ZnCdSeTe (P3m1) by DFT (LDA) → V/N 28 Å3/atom
PbGe$_3$ (R3m) by PET-OMAD-S (machine-learned potential) → V/N 27 Å3/atom
Ga3P2As (P3m1) by GFN1-xTB (tight binding) → V/N 23 Å3/atom
InZr$_2$C MAX phase, (0001)-plane biaxial strain: +3% by DFT-r2SCAN → V/N 19 Å3/atom